{"compound": "Sr2MgBiSb", "space_group": "Cmc21", "method": "r2SCAN+rVV10 shifted to the HSE06 gap", "refractive index for 589 nm light polarised parallel to the a-axis": 3.85, "index of refraction along b at a wavelength of 589 nm": 3.90, "refractive index along the c axis at 589 nm": 3.81}
{"compound": "Sc2OBr3", "space_group": "C2/m", "method": "r2SCAN+rVV10 shifted to the HSE06 gap", "real part of the refractive index at 589 nm with the electric field 10° off the a axis": 1.08, "index of refraction along b at a wavelength of 589 nm": 2.62, "refractive index at 589 nm approximately along c*": 3.09}
{"compound": "CsTlCo2Br8", "space_group": "P-1", "method": "r2SCAN+U+rVV10 shifted to the HSE06 gap", "refractive index n at 35° from [010] (λ = 589 nm)": 2.05, "real part of the refractive index at 589 nm with the electric field 20° off the a axis": 2.15, "RI at 589 nm (52° from the c axis)": 2.40}
{"compound": "NaSrTbCl6", "space_group": "P-31c", "method": "r2SCAN+rVV10 shifted to the HSE06 gap", "refractive index for 589 nm light polarised normal to the c axis": 1.70, "refractive index along the c axis at 589 nm": 1.69}